Computed values

DFT (r2SCAN) predicts that the tetragonal CoPd(211) surface (P4/mmm) has an electron work function of 4.52 eV.
DFT (r2SCAN) predicts that the hexagonal Au₅Ba(202̄1) surface (P6/mmm) has an electron work function of 3.53 eV.
DFT (r2SCAN) gives the orthorhombic AlPtSc(101) surface (Pnma) an electron work function of 3.65 eV.
DFT (r2SCAN) predicts that the monoclinic C₃Hf₈N₂(221) surface (C2/m) has an electron work function of 3.58 eV.
DFT (r2SCAN) gives the tetragonal Nb₄NiSi(101) surface (P4/mcc) (spin-restricted) an electron work function of 4.04 eV.
DFT (r2SCAN) predicts that the orthorhombic HfSi₂Ti₃(100) surface (Fmm2) has an electron work function of 4.36 eV.
DFT (r2SCAN) predicts that the hexagonal InY₂(011) surface (P6₃/mmc) has an electron work function of 3.45 eV.
DFT (r2SCAN) predicts that the trigonal AuBi₂Ni(101̄0) surface (P3̄m1) (spin-restricted) has an electron work function of 4.21 eV.
DFT (r2SCAN) predicts that the (101) surface of BaMg10Al2 (Fmmm) has an electron work function of 3.39 eV.
DFT (r2SCAN) gives the cubic Ag₃GeO₄(110) surface (P4̄3n) an electron work function of 5.64 eV.
DFT (r2SCAN) predicts that the (110) surface of ScZrN2 (P4/mmm) has an electron work function of 2.04 eV.
DFT (r2SCAN) predicts that the hexagonal Pd₆Si₄Y(112̄2) surface (P6̄m2) has an electron work function of 4.11 eV.